## Mg₁₄NiFeO₁₆ (P4/mmm, No. 123)
r2SCAN+U results
net magnetization: 0.00 μB per atom